Within r²SCAN molecular dynamics, the recoil ejection of Cl from the surface of H/Si(100)-(2×1) (1 H per dimer atom) + HCl (5.1 nm⁻²) (one trajectory with 4.585 eV imparted along the outward normal to the topmost atom, Cl, held to the surface by 1 Cl-Si bond, 1.18 nm² surface cell at 0 K) is found to have an increase in potential energy at t = 297.62 fs of 3.37 eV and an increase in potential energy at t = 471.42 fs of 3.82 eV. A surface Zr atom (bonded to 6 O, and to N of the adsorbate; 1.5 Å below the adsorbate-free surface's top heavy atom) beside the adsorbed product of the step O-Zr(C5H5)(NMe2)2* → O-ZrH(C5H5)(NMe2)* + MeN=CH2 (earlier: ZrCp(NMe2)3 binds at O-H and loses NMe2 as HNMe2) on monoclinic ZrO<sub>2</sub>(-111) hydroxylated to 4.5 bridged OH groups/nm² (0.75 nm⁻² coverage) was studied in r²SCAN on r²SCAN+rVV10 geometries (remark: the product may have lower forms), where its ground-state QTAIM charge of Zr equals 2.65 e and its Bader charge on Zr in the core-hole state, including the charge of the hole equals 2.68 e. Within r²SCAN+rVV10, Pca2₁ ZrO<sub>2</sub> with 6.25% Sr on cation sites, compensated by vacancies on 3.12% of O sites ((111) thin film under 0% biaxial strain, one quasirandom Zr<sub>30</sub>Sr<sub>2</sub>O<sub>62</sub> supercell) is found to have a mean Sr bond length of 2.455 angstrom. A Si atom (in SiH3; bonded to 3 H, and to N of the surface) of reacted SiH4 (split into SiH3 (on N) and H (on Si)) on clean (10-10) surface of β-Si<sub>3</sub>N<sub>4</sub> (0.76 nm⁻² coverage) was studied in r²SCAN ΔSCF on r²SCAN+rVV10 geometries (remark: its lab check passed, but had no case like this; other products may be lower), where its E<sub>B</sub>(Si 2p3/2) (adsorbate-free surface E<sub>vac</sub> = 0, calibrated to one experimental line) equals 106.51 eV, its Si 2p3/2 BE shift from the substrate signal equals -0.88 eV, its Si 2p3/2 XPS shift due to initial-state effects, measured from the substrate's own peak equals -1.32 eV and its final-state contribution to the Si 2p3/2 core-level shift relative to the substrate peak equals 0.44 eV. An In atom (bonded to 5 O and 1 H; to 6 O without the defect; 2.07 Å from the defect) at an O vacancy holding one H (charge -1; as H on metal; the missing O was bonded to 1 In, 1 Ga and 2 Zn; nearest metals Ga at 2.0 Å, Zn at 2.1 Å, Zn at 2.1 Å, In at 2.5 Å and Ga at 3.3 Å) in amorphous In-Ga-Zn oxide (In:Ga:Zn = 3:1:2) was studied in LAK on r²SCAN geometries (remark: such values missed their lab check, which had only other elements; a learned potential made the glass; it may ionize in a larger cell; metals trap two of the electrons, and in HSE06 such forms are almost never as stable as charge +1), where its ¹¹⁵In quadrupolar coupling constant C_Q equals -160 MHz. Within r²SCAN+rVV10//rev-vdW-DF2, the reaction CH3CCH3* → CH3CCH2* + H* on Al-terminated NiAl(100) (remark: not checked against measurements) is found to have a reaction energy at infinite separation of the adsorbed species of -0.38 eV. Within PW6B95-D3(BJ)//ωB97X-D3(BJ), the protonolysis reaction Al(CH<sub>3</sub>O)<sub>2</sub>(CH<sub>3</sub>)(g) + CH<sub>3</sub>OH(g) → Al(CH<sub>3</sub>O)<sub>3</sub>(g) + CH<sub>4</sub>(g) is found to have a 298 K reaction enthalpy of -128.2 kJ mol⁻¹. Within rev-vdW-DF2//r²SCAN+rVV10, the reaction Zr(acnac)* + 3 F* → ZrF3(acnac)(g) (acnac = 4-iminopent-2-en-2-olate) at the added Zr atom (originally bonded to 6 F) on β-ZrF4(100) with one added ZrF4 unit (1.54 nm² cell) (remark: not checked against measurements) is found to have a ΔE<sub>des</sub> of the etch product of 1.90 eV.